LDA run on AuPbTeF in P4/nmm, at 6 GPa finished: mean atomic volume = 19.3 Å^3/atom
PBEsol run on Y4CuAg3Sn2 in Cm finished: mean atomic volume = 22.3 Å^3/atom
LAK run on SrRh2B2N in I4/mmm, under 5 GPa finished: DOS within ~0.2 eV of EF = 0.221 states/eV per atom
PBEsol+D3(BJ) run on AsTe2 in C2/m finished: wavenumber of the lowest-lying optical phonon at the Brillouin zone centre (negative if imaginary) = 39.19 cm^-1
r2SCAN run on NaO2Cl in C2/c finished: mean atomic volume = 14.7 Å^3/atom
r2SCAN run on Ca2Ta2O7 in Fd-3m, uniaxially strained by -1.5% along [111] (remark: without LO-TO splitting) finished: highest optical phonon frequency at Γ = 934 cm^-1
r2SCAN run on GaAl2BP4 in R3m, -1.2% (0001) biaxial strain finished: perpendicular strain ε⊥ along the (0001) normal = 0.532 %
rVV10 run on TiWS2Te2 in P-6m2 (remark: doubtful: the cells may be in different spin or electronic states, so their differences needn't come from the stated change) finished: net magnetic moment μ = 0.05 μB/atom
MS2 run on ScHfRh2 in Fm-3m finished: computed bandgap = 0.00 eV
PBEsol run on YScCS in P-3m1 finished: elastic modulus C33 = 256.1 GPa, elastic modulus C44 = 86.06 GPa, Poisson's ratio νH in the Hill approximation = 0.219, longitudinal sound velocity vl (polycrystalline) = 7.267 km/s, polycrystalline shear wave velocity = 4.358 km/s, θD from elastic constants = 561.5 K
HSE06 run on V2CuCS2 in P3m1 finished: computed bandgap = 0.00 eV
r2SCAN run on ordered Sn0.5Ge0.5Te2 in P-42c (remark: doubtful: it relaxed to a cell whose proportions differ from the given one's by over 8%) finished: mean atomic volume = 37.5 Å^3/atom